First-principles data

| Crystal | System | Method | Remark | Result |
|---|---|---|---|---|
| a-SiO2 with Si-CH3 species at an areal density of 4.1 nm⁻² | etch step (*O)2Si(CH3)2 + H2O(g) → (*O)Si(CH3)2(OH) + *OH (H2O breaking the Si-O back bond), at the Si that starts bonded to O at 1.64, O at 1.65, C at 1.84 and C at 1.85 Å, whose 1.64 Å bond breaks, 1.45 nm² cell | HSE06-D3(BJ)//r²SCAN+rVV10 | r2SCAN+rVV10 missed its lab check on barriers; a higher saddle may lie on the way; may include the release of crowding strain; one patch of a glass that a learned potential made; one site of one small amorphous model | E(TS) − E(adsorbed reactants) 1.61 eV; energy of the transition state with respect to the infinitely separated reactants 1.20 eV; reverse activation barrier 1.50 eV |
| Si(110) slab with one H adsorbed on each Si atom of the top layer | reaction PH3 → PH2* + H* (opening one of the surface's Si-Si bonds), 1.25 nm² cell | ωB97M-V//r²SCAN+rVV10 | r2SCAN+rVV10 missed its lab check on barriers | E_TS − E_IS, with the adsorbed state as initial state (IS) 2.10 eV; energy of the transition state with respect to the separated reactants 1.92 eV |
| H-covered 4H-SiC(11-20) | reaction SiH2(g) + H* → SiH3* (insertion in a surface bond) at a surface Si atom, 1.07 nm² cell | rev-vdW-DF2//r²SCAN+rVV10 | not checked against measurements | surface reaction barrier from the adsorbed reactant, E_act 0.09 eV; barrier for the reverse reaction 1.55 eV |
| bare Cu(111) | reaction [C2H3O2]* + MoCl5 → Cl* + [C2H3O2]MoCl4* at a full inhibitor layer of acetic acid (bound by AcOH → C2H3O2* + ½ H2; 6.7 per nm²), 1.48 nm² cell | r²SCAN+rVV10 | not checked against measurements; a higher saddle may lie on the way; an unconfirmed saddle; the adsorbed precursor is ionized, so this holds only at about one per cell | E_TS − E_IS, with the adsorbed state as initial state (IS) 1.10 eV |
| Cl-terminated Si0.5Ge0.5(100)-(2×1) surface with one Cl per dimer atom | etch step (*Ge)(*GeCl)(*Si)SiCl + Cl2(g) → (*Ge)(*Si)SiCl2 + *GeCl2 (Cl2 breaking the Si-Ge dimer bond), 1.22 nm² cell | HSE06-D3(BJ)//r²SCAN+rVV10 with a ωB97M-V cluster correction | r2SCAN+rVV10 missed its lab check on barriers; a lower path may exist; one random arrangement of the alloy | forward activation barrier starting from the adsorbed reactant 1.86 eV; E_TS − E_separated reactants 1.68 eV; reverse activation barrier, E_a,rev 3.48 eV; overall activation barrier (maximum energy increase from any state to a subsequent one) 1.86 eV |
| pristine TiN(100) | reaction Si(nBu)(OH)3 → C4H11O3Si* + H* (by O-H scission, with the H going to the surface's N; Si(nBu)(OH)3 = butyltrihydroxysilane), 1.16 nm² cell | optB88-vdW//r²SCAN+rVV10 | r2SCAN+rVV10 missed its lab check on barriers | E_TS − E_IS, with the adsorbed state as initial state (IS) 0.48 eV; energy of the transition state with respect to the separated reactants -1.43 eV |
| β-Si3N4(0001) with 6.0 NH2 and 6.0 NH per nm² | etch step (*N)2(*NH)SiH + H2O(g) → (*N)2SiH(OH)···*NH2 (H2O adding across the Si-N back bond (to *NH)), 1.50 nm² cell | r²SCAN+rVV10 | this method missed its lab check on barriers | E(TS) − E(adsorbed reactants) 1.55 eV; energy of the transition state with respect to the infinitely separated reactants 1.09 eV; reverse activation barrier 0.66 eV |
| a-HfO2 with a surface OH coverage of 6.7 per nm² | reaction O-H* + Mo(C6H6)2 → O-Mo(C6H6)(C6H6·H)*, 1.19 nm² cell | optB88-vdW//r²SCAN+rVV10 | r2SCAN+rVV10 missed its lab check on barriers; a lower path may exist; one patch of a glass that a learned potential made | E_TS − E_IS, with the adsorbed state as initial state (IS) 1.61 eV |